{"compound": "InGa6TcSi8O28", "space_group": "P1", "method": "r2SCAN meta-GGA", "atomic volume [Å^3/atom]": 11}
{"compound": "Sn9Bi6OSe2", "space_group": "Cm", "method": "r2SCAN meta-GGA", "atomic volume [Å^3/atom]": 31}
{"compound": "Rb2Cu3O4", "space_group": "R-3m", "method": "r2SCAN+U+rVV10", "atomic volume [Å^3/atom]": 16}
{"compound": "KSr2Ca2N2ClF2", "space_group": "R3m", "method": "r2SCAN meta-GGA", "atomic volume [Å^3/atom]": 19}